CH₂OH adsorbate on Ru(0001) with a preadsorbed chd density of 1.9 nm⁻², 1.59 nm² cell, chd: 1,3-cyclohexadiene | RPBE//rev-vdW-DF2 (remark: the same calculation in rev-vdW-DF2 missed its lab check on clean surfaces) | formation energy w.r.t. CH₄(g) + H₂O(g) + H₂(g): 1.95 eV